Calculated properties

Within scalar-relativistic LDA, an isolated Cr⁰–Rh⁰ atom pair (ΔE = E_pair − ΣE_atom, lowest electronic state identified) (remark: not checked against measurements) is found to have an interaction potential at an internuclear distance of 0.25 Å of 10967.5 eV, an interaction potential at an internuclear distance of 0.3 Å of 7127.3 eV, an interaction potential at an internuclear distance of 0.35 Å of 4771.3 eV, an interaction potential at an internuclear distance of 0.4 Å of 3326.4 eV, an interaction potential at an internuclear distance of 0.45 Å of 2382.1 eV and an interaction potential at an internuclear distance of 0.5 Å of 1748.6 eV.
Within scalar-relativistic MP2, an isolated S⁰–As⁰ atom pair (ΔE = E_pair − ΣE_atom, lowest electronic state identified) (remark: not checked against measurements) is found to have an interaction potential at an internuclear distance of 1.5 Å of 5.021 eV, an interaction potential at an internuclear distance of 1.6 Å of 0.965 eV, an interaction potential at an internuclear distance of 1.8 Å of -2.866 eV and an interaction potential at an internuclear distance of 2 Å of -3.683 eV.
Within scalar-relativistic MP2, an isolated Rb⁰–Pb⁰ atom pair (ΔE = E_pair − ΣE_atom, lowest electronic state identified) (remark: not checked against measurements) is found to have an interaction potential at an internuclear distance of 0.45 Å of 5022.0 eV, an interaction potential at an internuclear distance of 0.5 Å of 3582.3 eV, an interaction potential at an internuclear distance of 0.6 Å of 1960.6 eV, an interaction potential at an internuclear distance of 0.7 Å of 1157.8 eV, an interaction potential at an internuclear distance of 0.8 Å of 706.6 eV and an interaction potential at an internuclear distance of 0.9 Å of 439.0 eV.
Within scalar-relativistic ωB97M-V, an isolated pair of neutral O and Pb atoms (lowest electronic state found, relative to the separate atoms) (remark: not checked against measurements; lacks spin-orbit coupling, which matters here) is found to have an interaction potential at an internuclear distance of 0.9 Å of 126.7 eV, an interaction potential at an internuclear distance of 1 Å of 79.40 eV, an interaction potential at an internuclear distance of 1.1 Å of 48.47 eV, an interaction potential at an internuclear distance of 1.2 Å of 27.71 eV, an interaction potential at an internuclear distance of 1.3 Å of 14.36 eV and an interaction potential at an internuclear distance of 1.4 Å of 5.940 eV.
an isolated H⁰–Mn⁰ atom pair (ΔE = E_pair − ΣE_atom, lowest electronic state identified) was studied in scalar-relativistic Hartree-Fock (remark: not checked against measurements), where its interaction potential at an internuclear distance of 0.05 Å equals 5049.8 eV, its interaction potential at an internuclear distance of 0.07 Å equals 3206.0 eV, its interaction potential at an internuclear distance of 0.1 Å equals 1904.9 eV, its interaction potential at an internuclear distance of 0.125 Å equals 1348.3 eV, its interaction potential at an internuclear distance of 0.15 Å equals 1004.8 eV and its interaction potential at an internuclear distance of 0.2 Å equals 610.8 eV.
an isolated pair of neutral Kr and Te atoms (lowest electronic state found, relative to the separate atoms) was studied in scalar-relativistic ωB97M-V (remark: not checked against measurements), where its interaction potential at an internuclear distance of 3.5 Å equals 0.017 eV and its interaction potential at an internuclear distance of 3.75 Å equals -0.015 eV.
Within scalar-relativistic r2SCAN, an isolated Sr⁰–Ta⁰ atom pair (ΔE = E_pair − ΣE_atom, lowest electronic state identified) (remark: not checked against measurements; lacks spin-orbit coupling, which matters here) is found to have an interaction potential at an internuclear distance of 1.8 Å of 7.198 eV, an interaction potential at an internuclear distance of 2 Å of 2.615 eV, an interaction potential at an internuclear distance of 2.2 Å of 0.614 eV, an interaction potential at an internuclear distance of 2.4 Å of -0.333 eV and an interaction potential at an internuclear distance of 2.6 Å of -0.758 eV.
an isolated pair of neutral He and Cd atoms (lowest electronic state found, relative to the separate atoms) was studied in scalar-relativistic PBE0 (remark: not checked against measurements), where its interaction potential at an internuclear distance of 0.07 Å equals 11191.8 eV, its interaction potential at an internuclear distance of 0.1 Å equals 6494.0 eV, its interaction potential at an internuclear distance of 0.125 Å equals 4479.8 eV, its interaction potential at an internuclear distance of 0.15 Å equals 3254.4 eV, its interaction potential at an internuclear distance of 0.2 Å equals 1926.8 eV and its interaction potential at an internuclear distance of 0.25 Å equals 1253.1 eV.
an isolated F⁰–Ga⁰ atom pair (ΔE = E_pair − ΣE_atom, lowest electronic state identified) was studied in scalar-relativistic MP2 (remark: not checked against measurements), where its interaction potential at an internuclear distance of 0.15 Å equals 9414.3 eV, its interaction potential at an internuclear distance of 0.2 Å equals 5362.7 eV, its interaction potential at an internuclear distance of 0.25 Å equals 3398.1 eV, its interaction potential at an internuclear distance of 0.3 Å equals 2281.3 eV, its interaction potential at an internuclear distance of 0.35 Å equals 1535.0 eV and its interaction potential at an internuclear distance of 0.4 Å equals 1057.9 eV.
Within scalar-relativistic Hartree-Fock, an isolated Li⁰–Ti⁰ atom pair (ΔE = E_pair − ΣE_atom, lowest electronic state identified) (remark: not checked against measurements) is found to have an interaction potential at an internuclear distance of 2.2 Å of 1.012 eV.
an isolated Cu⁰–Ge⁰ atom pair (ΔE = E_pair − ΣE_atom, lowest electronic state identified) was studied in scalar-relativistic ωB97M-V (remark: not checked against measurements), where its interaction potential at an internuclear distance of 1.2 Å equals 35.58 eV, its interaction potential at an internuclear distance of 1.3 Å equals 21.66 eV, its interaction potential at an internuclear distance of 1.4 Å equals 13.02 eV, its interaction potential at an internuclear distance of 1.5 Å equals 7.410 eV, its interaction potential at an internuclear distance of 1.6 Å equals 3.739 eV and its interaction potential at an internuclear distance of 1.8 Å equals -0.122 eV.
Within scalar-relativistic MP2, an isolated Ar⁰–Sn⁰ atom pair (ΔE = E_pair − ΣE_atom, lowest electronic state identified) (remark: not checked against measurements) is found to have an interaction potential at an internuclear distance of 0.25 Å of 9402.2 eV, an interaction potential at an internuclear distance of 0.3 Å of 6282.3 eV, an interaction potential at an internuclear distance of 0.35 Å of 4253.9 eV, an interaction potential at an internuclear distance of 0.4 Å of 2987.8 eV, an interaction potential at an internuclear distance of 0.45 Å of 2172.0 eV and an interaction potential at an internuclear distance of 0.5 Å of 1623.8 eV.